Simulation summary

Al(N(CH3)2)(CH3O) adsorbed at the Al termination of D0₂₃ ZrAl3(110) was studied in rev-vdW-DF2, where its Al-O bond length within the adsorbate equals 1.83 Å and its C-O bond length within the adsorbate equals 1.44 Å.